Computed values

compound	system	method	remark	log10 of the molecular desorption rate constant in s⁻¹ at 150 °C	log10 of the molecular desorption rate constant in s⁻¹ at 250 °C
Si(100)-(2×1), with one Cl on each dimer atom	aniline adsorbed, 1.18 nm² cell	transition-state theory on optB88-vdW//r2SCAN+rVV10	not checked against measurements	11.7	12.6